| Formula | Case | Theory | Remark | Result |
|---|---|---|---|---|
| elementary step SiCl2F2* → SiClF2* + Cl* at the Ni/Si-terminated (111) surface of NiSi | - | optB88-vdW//rev-vdW-DF2 | not checked against measurements | reaction energy with each species adsorbed separately -1.36 eV |
| amorphous indium-zinc oxide (2:1 In:Zn) | 10 non-hydroxyl O atoms (those within 4 Å of the defect) at interstitial H (charge +1; as a hydroxyl; nearest metals Zn at 2.4 Å, Zn at 2.5 Å, In at 2.6 Å, In at 2.7 Å and In at 2.9 Å) | r2SCAN meta-GGA | not checked against measurements; a learned potential made the glass; without the cell's charged background, about 0.2 eV higher per unit of positive charge | site-averaged initial-state O 1s CLBE shift relative to the same sites without the defect 0.13 eV |
| clean (100) surface of silicon with p(2×2) ordering of buckled dimers | Cl atom (bonded to Si of the surface) of reacted SiMeCl3 (split into CH3Cl2Si (on Si) and Cl (on Si)), θ = 0.85 nm⁻² | HSE06 ΔSCF on r²SCAN+rVV10 geometries | its lab check passed, but had no case like this; other products may be lower | Cl 2p3/2 BE (vs. E_vac of the adsorbate-free surface, one-point calibration to experiment) 204.03 eV |
| α-quartz SiO2 | S(O), lowest-energy configuration for each charge state | HSE06 hybrid DFT | not checked against measurements | trap level Et − Ev (1+/0) 1.51 eV; d(ET − EV)/dp, +1/0 level 55 meV/GPa; pressure coefficient of EC − ε(+1/0) 50 meV/GPa |
| first transition state in the aqueous cleavage of the Si-O bond of Si(OH)3-OGa(OH)2(H2O) (a cluster model of a silicate of Ga) by F⁻ | 3 further explicit waters, etchant at 1 mol/L, associative path; at this point: Si-F forms | ωB97M-V/SMD//B3LYP-D4 | - | Wiberg bond order (WBO) of the silicon–oxygen bond to the leaving group 0.59; IAO atomic charge at the Si centre 1.92 e; IAO charge on the leaving O -0.85 e; WBI(Si–F, forming) 0.17 |
| isolated neutral Ga–Pb atom pair | lowest-lying state found, measured from the free-atom dissociation limit | scalar-relativistic LDA | not checked against measurements; lacks spin-orbit coupling, which matters here | interaction energy at a separation of 1.1 Å 131.0 eV; interaction energy at a separation of 1.2 Å 82.10 eV; interaction energy at a separation of 1.3 Å 51.80 eV; interaction energy at a separation of 1.4 Å 32.67 eV; interaction energy at a separation of 1.5 Å 20.40 eV; interaction energy at a separation of 1.6 Å 12.43 eV |
| polar orthorhombic (Pca21) HfO2 with Ti on 6.25% of the cation sites | (111) layer strained biaxially by +3%, random alloy modelled by a single Hf30Ti2O64 SQS, no domain walls, long axis as 1 and polarization direction as 3, fluorite taken as the nonpolar reference | r²SCAN+rVV10 | not checked against measurements; linear only in small strains | elastic stiffness constant C44 80 GPa; elastic stiffness constant C55 -43 GPa; elastic stiffness constant C66 89 GPa |
| monoclinic ZrO2 | V(Zr)–V(O), charge -3, spin 1/2, on the O site with 3 Zr at a mean 2.09 Å, about C1 symmetry, nucleus: Zr with 6 O at 2.04 to 2.26 Å, with the most spin | DD-PBE0 on HSE06 geometries | not checked against measurements | ⁹¹Zr nuclear quadrupole coupling constant (NQCC) -48.9 MHz |
| the reaction CH3NCH2* → CH3N* + CH2* on Si-terminated CoSi2(111) | - | RPBE//rev-vdW-DF2 | - | barrier height from the adsorbed reactant to the transition state 1.03 eV; transition-state energy referenced to the vapor-phase reactant 0.49 eV |
| layered hexagonal phase of AlN containing magnesium at 25% and tantalum at 12.5% of the cation sites, constrained to stay flat | epitaxially strained to the (0001) plane of the wurtzite phase at -2% biaxial strain, single Al30Mg12Ta6N48 SQS | r2SCAN meta-GGA | not checked against measurements | energy above the wurtzite film 379.6 meV per formula unit |
| CH3C on Rh(111) | - | RPBE//rev-vdW-DF2 | the same calculation in rev-vdW-DF2 missed its lab check | formation energy relative to CH4(g) and H2(g) 1.55 eV |
| fcc Cu(111) / Sc-terminated C15 Al2Sc(111) junction | listed bottom to top, 4:1 surface-cell match, strain ≤ 2.8%, close-packed rows parallel | r²SCAN + Landauer transport | this method missed its lab check on sharp joins of pure metals; an idealized interface | area-normalized resistance 1.44 fΩ m²; average electron reflection coefficient, incident from the bottom Cu 68.1 %; mean backscattering probability for electrons from the upper Al2Sc 34.3 %; ballistic Landauer conductance per unit area 0.3544 ×10¹⁵ S/m² |
| protolytic elimination of HCl from SiCl4 + HI to form SiCl3I in the gas phase | - | ωB97X-D3(BJ) | - | S(TS) − S(separated reactants) at 298 K and 1 bar on the singlet spin surface -130.5 J/(mol K); ΔZPVE from the separated reactants to the singlet TS -0.6 kJ/mol |
| tetragonal (P4mm) BaTiO3(001) sandwiched between SrO-terminated SrVO3(001) electrodes under short-circuit conditions | 17 cation planes with TiO2 outermost, SrVO3 (Pm-3m perovskite) strained to the film's in-plane cell, sharp-interface monodomain model | r²SCAN+rVV10 | not checked against measurements | min. principal electrode strain for lattice matching to the film (tensile > 0) 3.8 %; highest eigenvalue of the in-plane strain tensor of the electrode matched to the film (tension positive) 3.8 % |
| a-Ga2O3 | Ga atom (bonded to 5 O; to 4 O without the defect; 3.42 Å from the defect) at an O vacancy holding one H (charge +1; as H on metal; the missing O was bonded to 3 Ga; nearest metals Ga at 1.8 Å, Ga at 2.0 Å, Ga at 2.3 Å, Ga at 3.1 Å and Ga at 3.2 Å) | HSE06 on r²SCAN geometries | such values missed their lab check; a learned potential made the glass; the sign means little, as η is near 1 | ⁷¹Ga quadrupolar coupling constant C_Q -11.9 MHz |
| V_O defect in amorphous In-Zn oxide, In/Zn = 1/3 | model 5 (153 atoms/cell) | HSE06 + transition-state theory with r²SCAN prefactors | a learned potential made the glass; not checked against measurements | log10 D_eff [cm²/s] (T = 100 °C, EF = CBM, trapping at q = 0) -16.1; log10 D_eff [cm²/s] (T = 200 °C, EF = CBM, trapping at q = 0) -12.8; log10 D_eff [cm²/s] (T = 300 °C, EF = CBM, trapping at q = 0) -10.6; log10 D_eff [cm²/s] (T = 400 °C, EF = CBM, trapping at q = 0) -9.1 |